First-principles data

OH-terminated amorphous HfO$_{2}$ (6.7 OH nm⁻²), surface O atom (bonded to 2 H and Hf; donating an H bond to O; 0.1 Å below the adsorbate-free surface's top heavy atom) beside reacted SiI4 (split into I3Si (on O) and I (on Hf)), coverage 0.84 per nm² / r2SCAN on r2SCAN+rVV10 geometries (remark: one small patch, and a learned potential made the glass; other products may be lower) / Bader atomic charge q(O) in the electronic ground state -1.32 e / net Bader charge of the core-ionized oxygen atom, core-hole charge included -1.03 e